Computed values

BiHgTeI (P3m1) was studied in r2SCAN+rVV10, where its V_zz(Hg) equals -4.45 ×10²¹ V/m² and its Hg-site field-gradient asymmetry parameter equals 0.00.
Hf4NiIr3 (#139) was studied in r2SCAN meta-GGA, where its absolute value of the nuclear quadrupole coupling constant of nickel equals 0.799 MHz and its Ni NQR frequency ν_NQR (highest line) equals 0.400 MHz.
Within r2SCAN+U, KPbFeOF6 (#11) is found to have an absolute value of the spin moment μ_S at the Fe site (SOC included) of 4.03 μB and an absolute value of the spin moment μ_S at the O site (SOC included) of 0.57 μB.
Ba8RhPd2 (#12) was studied in r2SCAN+rVV10, where its resistivity–mean free path product along the worst axis equals 106 ×10⁻¹⁶ Ω m².
RbCe2Se6 (Immm) was studied in r2SCAN+rVV10, where its Ce-5d N(E_F) per eV per Ce atom equals 0.037, its Ce-4f N(E_F) per eV per Ce atom equals 3.03 and its Se-4p N(E_F) per eV per Se atom equals 0.027.
MgCu2 (#227) was studied in rev-vdW-DF2, where its longitudinal sound speed c_l equals 4.96 km s⁻¹, its shear-wave speed equals 2.53 km s⁻¹ and its θ_D equals 346 K. Measurements on it find a Debye temperature of 336 K (C15, from elastic constants).
Within r2SCAN + SOC, Ni6Pd5Pt (Immm) is found to have a magnetocrystalline anisotropy K of 0.47 MJ/m³, an anisotropy energy E_ani of 0.077 meV per magnetic atom, a magnetic anisotropy field H_K of 2.1 T, a magnetic hardness parameter of 1.36 and an upper bound on (BH)_max of 64 kJ/m³.
Within r2SCAN meta-GGA, VRuPt2 (#123) is found to have a mean spins by Hirshfeld partitioning (V) of 1.10 μB.
Within r2SCAN + SOC, mobile holes (h⁺) in GaH2P3O10·2H2O (#13) (remark: The holes are so heavy that they may hop rather than move in bands, which the calculation assumes) is found to have a (PF/τ)_max (600 K) of 6.5 ×10¹⁰ W/(m K² s) and a (PF/τ)_max (900 K) of 6.6 ×10¹⁰ W/(m K² s).
Within r2SCAN meta-GGA, AuGaO2 (R-3m) is found to have a V_zz(Au) of -17.1 ×10²¹ V/m², an Au-site field-gradient asymmetry parameter of 0.00, an absolute value of the nuclear quadrupole coupling constant of gold of 226 MHz and an Au NQR frequency ν_NQR (highest line) of 113 MHz.
Sc4Pt2Al (#166) was studied in r2SCAN meta-GGA, where its V_zz(Pt) equals -1.42 ×10²¹ V/m² and its Pt-site field-gradient asymmetry parameter equals 0.00.
Within r2SCAN meta-GGA, Cu2GaAlSe2S2 (#5) is found to have an rms displacement u_rms of Al along [100] at T = 298 K of 0.092 Å, an rms displacement of Al along the b axis at 298 K of 0.090 Å, an rms displacement of Al along c at 298 K of 0.094 Å, an rms displacement u_rms of Se along [100] at T = 298 K of 0.091 Å, an rms displacement of Se along the b axis at 298 K of 0.091 Å and an rms displacement of Se along c at 298 K of 0.092 Å.